rev-vdW-DF2//r2SCAN+rVV10 gives HNEt2 adsorbed on fluorinated α-Al2O3(0001), with 15.3 bridging F per nm² (molecular adsorption, coverage 0.73 nm⁻²) (remark: not checked against measurements) an adsorption energy E_ads (negative = exothermic) of -0.35 eV.
RPBE predicts that Ru/Cu(111) (single adatom) (remark: the same calculation in r2SCAN+rVV10 missed its lab check on metal adatoms) has a ΔE_ads from the free atom (negative = exothermic) of -2.733 eV.
ωB97M-V//ωB97X-D3(BJ) gives gaseous GaH2(PMe3) (name: dihydrido(trimethylphosphine)gallium) (remark: not checked against measurements) an EA_adiab of 0.69 eV.
r2SCAN-D4/SMD//B3LYP-D4 gives aqueous acid attack by H3O⁺ on cluster-modeled SiBN (Si(OH)3-NHBH2) with hydrolytic Si-N bond rupture (associative pathway, 3 additional explicit waters, etchant concentration 1 mol/L) (remark: this method missed its lab check; the change with temperature is unreliable; probably too high, as the hydronium must stay beside the bond; ωB97M-V's Si-N barriers are far below those from measured etch rates) a log10(k_Eyring/s⁻¹) per bond at 80 °C with 1 mol/L etchant of -2.2 and a log10(k_Eyring/s⁻¹) per bond at 160 °C with 1 mol/L etchant of -1.0.
LAK ΔSCF on r2SCAN geometries gives an O atom (neighbours Ga at 2.04 Å (which has 5 O), In at 2.08 Å (5 O), In at 2.09 Å (5 O), Zn at 2.26 Å (5 O); 2.48 Å from the defect) at interstitial H (charge -1; as H on metal; nearest metals Zn at 1.6 Å, Ga at 1.8 Å, Ga at 2.7 Å, In at 3.1 Å and Ga at 3.3 Å) in non-crystalline InGaZnO4 (remark: not checked against measurements; a learned potential made the glass; usually not the lowest form at this charge; without the cell's charged background, about 0.2 eV higher per unit of positive charge) a XPS chemical shift ΔEb of the O 1s level relative to its mean in the defect-free film of -0.41 eV.
harmonic transition-state theory on optB88-vdW//rev-vdW-DF2 gives the dissociation of adsorbed Mo(NH2)Cl3 into adsorbed Mo(NH2)Cl2 and Cl on Mo/N-terminated β-Mo2N(001) (remark: the same calculation in rev-vdW-DF2 missed its lab check on barriers) a decadic logarithm of the forward rate coefficient in s⁻¹ at 200 °C of 8.4, a decadic logarithm of the forward rate coefficient in s⁻¹ at 300 °C of 9.2, a decadic logarithm of the forward rate coefficient in s⁻¹ at 400 °C of 9.7 and a log10(k_rev/s⁻¹) at 300 °C, per site at unit coverages of 9.4.
GGA-PBEsol predicts that layered hexagonal GaN co-doped with 4.17 cat% Zn and 4.17 cat% Zr, held flat (fully relaxed Ga44Zn2Zr2N48 supercell, one special quasi-random structure) (remark: not checked against measurements) has a relative energy (wurtzite phase = 0) of 405.4 meV per formula unit.
RPBE//r2SCAN+rVV10 predicts that the reaction HCl(g) → Cl(surface) + 1/2 H2(g) on Mo(110) with 3.6 × 10¹⁴ Cl atoms/cm² adsorbed onto its 0.5 ML (2×1) phase of threefold-hollow O (in-plane supercell area: 1.12 nm2) (remark: r2SCAN+rVV10 missed its lab check; a rebuilt layer, which a real surface needn't reach) has a coverage-averaged reaction energy, 0 → this coverage of -0.99 eV.
r2SCAN-D4/SMD//B3LYP-D4 gives aqueous Zr–N bond cleavage by HF and H3O⁺ in the Zr(OH)3-NH2 cluster model of an oxidized zirconium nitride surface (with 3 extra waters treated explicitly, 1 mol L⁻¹ preassembled etchant, metal first coordinates the incoming group) (remark: this method missed its lab check; the metal has fewer neighbors than in many solids, so may react far more easily than its film; the metal may hold too few waters; ωB97M-V's barriers on metals are below measured ones) an overall free-energy barrier ΔG‡ (25 °C, largest climb from the reactants or any earlier minimum) of 43.5 kJ/mol and a log10 of the Eyring rate constant per bond (s⁻¹) at 25 °C and 1 M preassociated etchant of 5.2.
PBEsol on HSE06 geometries gives N_i in quartz (silica) (space group P3_221) (charge 0, spin 1/2, about C1 symmetry, nucleus: Si with 4 O at 1.61 Å, 4.23 Å from the atom with the most spin) (remark: the isotropic part lacks core polarization) a Fermi-contact hyperfine coupling a for silicon-29 of -0.87 MHz and a ²⁹Si anisotropic HFCC A_aniso (A∥ = A_iso + 2A_aniso) of -0.18 MHz.
rev-vdW-DF2//r2SCAN+rVV10 predicts that initially bare CoSi2(111), ending in a Si-Co-Si trilayer, after adsorbing 8.2 H per nm² (in-plane supercell area: 1.10 nm2) has a φ of 4.41 eV and a Φ(modified) − Φ(unmodified) of -0.89 eV.
ωB97X-D3(BJ) predicts that gaseous CoHCl2⁺ (quartet, rearranged, cation of: dichlorohydridocobalt) has a lowest integrated spin density on a single Cl atom (Hirshfeld partitioning) of 0.03 and a maximum Hirshfeld Nα − Nβ on one Cl atom of 0.23.
HSE gives N_i in monoclinic hafnia (total magnetization (μB): 1 for q = +2, 0 for q = +1) (remark: the host also self-traps holes; such barriers missed their lab check, and real ones can be far lower) a hole capture barrier from Marcus theory (initial charge state +1) of 0.00 eV.
HSE06 on r2SCAN+rVV10 geometries predicts that anatase-type TiO2 containing 1 oxygen vacancy and 1 Ti-site Ba for every 12 formula units (stress-free P1 structure, lowest-energy arrangement identified) (remark: not checked against measurements; the anatase cell is partly reconstructed) has a computed band-gap energy of 4.21 eV.
HSE06 ΔSCF on r2SCAN+rVV10 geometries gives an Al atom (in CH3AlCl; bonded to C and Cl, and to 2 N and Al of the surface) of reacted AlMe2Cl (split into CH3AlCl (on Al and N) and CH3 (on Al)) on pristine AlN (10-10) facet (1.08 nm⁻² coverage) (remark: not checked against measurements; other products may be lower) an Al 2p3/2 photoelectron binding-energy shift ΔEb, taking Al bonded to 2 C and Cl in gaseous AlCl(CH3)2 as zero of -1.64 eV.
RPBE predicts that CO adsorbed on bare Ni(111) (coverage 1.20 per nm², intact) has a shortest bond length between an C atom of the adsorbate and an Ni atom of the surface of 1.96 Å.